Computed values

* LaYIrGa (space group Amm2, #38), (0 1 0)-oriented surface, film 6.2 angstroms in thickness: HSE06 density of states N(E) averaged over approximately EF ± 0.2 eV 0.701 states/eV per atom
* LaPd2Ga (space group R-3m, #166): rev-vdW-DF2 density of states N(E) averaged over approximately EF ± 0.2 eV 0.518 states/eV per atom, average Fermi velocity 5.458 10⁵ m/s
* Ag5Cu4 (space group P31m, #157): PBEsol density of states N(E) averaged over approximately EF ± 0.2 eV 0.246 states/eV per atom
* HfTaS2Se2 (space group Cm, #8): HSE06+D3(BJ) density of states N(E) averaged over approximately EF ± 0.2 eV 0.292 states/eV per atom
* YRhAl4Ge2 (space group R-3m, #166), (11-20)-oriented surface, film 10.2 angstroms in thickness: HSEsol (remark: doubtful) density of states N(E) averaged over approximately EF ± 0.2 eV 0.261 states/eV per atom
* VSiTe (space group P4/nmm): rVV10 density of states N(E) averaged over approximately EF ± 0.2 eV 0.715 states/eV per atom, Voigt–Reuss–Hill shear modulus 30.51 GPa, Hill-averaged Young's modulus 77.90 GPa, elastic tensor component C11 178.5 GPa, elastic tensor component C12 50.84 GPa, elastic tensor component C13 23.58 GPa
* Cr3N (space group P6322, #182), (11-20)-oriented surface, film 11.5 angstroms in thickness: r2SCAN+rVV10 density of states N(E) averaged over approximately EF ± 0.2 eV 0.895 states/eV per atom
* CaIn2SnBi2 (space group Pmc21, #26), (0 1 0)-oriented surface, film 10.7 angstroms in thickness: PBEsol density of states N(E) averaged over approximately EF ± 0.2 eV 0.376 states/eV per atom
* TiPd4 (space group I4/m, #87), (0 0 1)-oriented surface, film 5.8 angstroms in thickness: mBEEF density of states N(E) averaged over approximately EF ± 0.2 eV 0.605 states/eV per atom
* CeNiSb2 (space group P4/nmm), (100) surface, 13.0 Å film: r2SCAN density of states N(E) averaged over approximately EF ± 0.2 eV 1.334 states/eV per atom
* Nb2Co, (101) slab, ~10 Å thick, outermost Co replaced by Mn: SG4 density of states N(E) averaged over approximately EF ± 0.2 eV 1.284 states/eV per atom
* W2RuNi (space group I4/mmm): rev-vdW-DF2 density of states N(E) averaged over approximately EF ± 0.2 eV 0.491 states/eV per atom, average Fermi velocity 6.272 10⁵ m/s